First-principles data

rock-salt SnP (Fm-3m); DFT (r2SCAN) (remark: not checked against measurements); Sn s contribution to the projected density of states at the Fermi level 23 %; Sn p contribution to the projected density of states at the Fermi level 31 %; Sn-d fraction of the projected DOS at the Fermi energy 1 %; P s contribution to the projected density of states at the Fermi level 4 %; P p contribution to the projected density of states at the Fermi level 38 %; P-d fraction of the projected DOS at the Fermi energy 2 %
Au at an Ta site in a-Cu50Ta50, average over sites; PBEsol on r2SCAN geometries (remark: the same calculation in r2SCAN missed its lab check; a learned potential made the glass; only 2 sites gave a value; sites were chosen for an easy hop of the host's atom); Q − Q_self for the vacancy hop, with Ta as the self-diffusing atom (barrier difference less binding) 0.10 eV
bare W(110), reaction Ru(EtCp)2 → C14H17Ru* + H* (by C-H scission; Ru(EtCp)2 = bis(ethylcyclopentadienyl)ruthenium) at a full inhibitor layer of acetic acid (bound by AcOH → C2H3O2* + ½ H2; 7.4 per nm²), 1.48 nm² cell; rev-vdW-DF2//r2SCAN+rVV10 (remark: not checked against measurements; from a constrained structure, not a true saddle; the inhibitors move aside, over an unknown barrier); energy of the transition state with respect to the separated reactants 3.38 eV; Ea from the adsorbed state 3.88 eV; inhibitor-induced shift in transition-state energy (inhibited minus uninhibited surface, each at its best site) 6.83 eV
the aqueous oxidation of the Si-Si bond of SiH2-Si on an edge of a ten-atom cage cut from silicon and capped with H, as on a (100) face (a cluster model of silicon) by HO2⁻, 3 further explicit waters, etchant at 1 mol/L, multistep oxidation; LC-ωPBE-D3(BJ)/SMD//B3LYP-D4 (remark: this method missed its lab check; the change with temperature is unreliable); log10 of the Eyring rate constant per bond (s⁻¹) at 80 °C and 1 M etchant 0.8
ruthenium monoaluminide (Pm-3m), gold on the aluminum site; PBEsol on r2SCAN geometries (remark: not checked against measurements); solution energy of Au relative to bulk Au and bulk Al 2.58 eV
gas-phase dissociative electron attachment e⁻ + MoCl3(NMe2) → MoCl3⁻ + NMe2; PBE0-D3(BJ)//ωB97X-D3(BJ) (remark: not checked against measurements); thermochemical onset at 0 K 0.41 eV
reaction Sc(cyclo[CCHCHCHCH])(Cp)* → Sc(Cp)* + cyclo[CCHCHCHCH]* on Al/Sc-terminated Al3Sc(111); harmonic transition-state theory on r2SCAN+rVV10//rev-vdW-DF2 (remark: the same calculation in rev-vdW-DF2 missed its lab check on barriers; DFT didn't follow the whole path); log10(kf/s⁻¹) at 200 °C 0.7; log10(kf/s⁻¹) at 300 °C 2.8; log10(kf/s⁻¹) at 400 °C 4.3; log10 of the reverse rate constant in s⁻¹ at 300 °C, per site at unit coverages 7.0
sinoite (disilicon dinitride oxide), hydrogen at an interstitial site neighboring the nitrogen vacancy, charge -1, spin 1/2, about C1 symmetry, nucleus: Si with 1 H at 1.54 Å, 1 O at 1.66 Å and 2 N at 1.78 to 1.81 Å, with the most spin; r2SCAN on HSE06 geometries (remark: this charge is never the stable one); atomic spin population (Voronoi partitioning) 0.252 electrons
polar o-Hf0.5Zr0.5O2 with 18.8% of the cations replaced by Fe and 4.69% of the O sites left vacant as compensation, relaxed lattice parameters and positions (zero stress), one Hf13Zr13Fe6O61 SQS, no configurational averaging; r2SCAN+rVV10 (remark: not checked against measurements; an electronic state is unsure); average high-frequency dielectric constant ε∞ 5.17
gaseous P(NMe2)2, name: bis(dimethylamido)phosphorus; ωB97M-V//ωB97X-D3(BJ); P 3p contribution to the orbital occupied by the extra electron at the optimized anion geometry 92 %; root-mean-square orbital radius r_rms of the excess electron (relaxed anion) 1.8 Å
amorphous In-Ga-Zn-O (In:Ga:Zn = 2:2:1), Zn atom (bonded to 4 O at 1.91 to 2.06 Å), pristine, quenched model 5; r2SCAN with semicore states (remark: such values missed their lab check; a learned potential made the glass); C_Q(⁶⁷Zn) 16.9 MHz
single Cu interstitial in low-density amorphous SiO2, Fermi level at the middle of the band gap; DFT (r2SCAN) (remark: not checked against measurements; the glass is a bond-switching model); thermodynamically stable charge state 1 e